Calculated properties

When electrons in Nb2MoO8 (#1) is calculated with r2SCAN with spin–orbit coupling, the S at carrier concentration 1e+18 cm⁻³ and T = 300 K is -529 uV/K, the S at carrier concentration 1e+19 cm⁻³ and T = 300 K is -333 uV/K, the S at carrier concentration 1e+20 cm⁻³ and T = 300 K is -154 uV/K and the S at carrier concentration 1e+21 cm⁻³ and T = 300 K is -53 uV/K.